DFT results

[r2SCAN meta-GGA] non-crystalline InGaZnO₄ formed by cooling at 270 kelvin per picosecond, In atom (bonded to 5 O; 3.66 Å from the defect) at an O vacancy holding two H (charge 0; as two H on metals; the missing O was bonded to 2 In and 2 Zn; nearest metals Zn at 1.8 Å, Zn at 2.0 Å, In at 2.2 Å, Ga at 3.4 Å and Ga at 3.5 Å) (remark: such values missed their lab check, which had only other elements; a learned potential made the glass; includes a lasting rearrangement of the glass): quadrupole coupling C_Q of ¹¹⁵In = 188 MHz, field-gradient asymmetry η = 0.72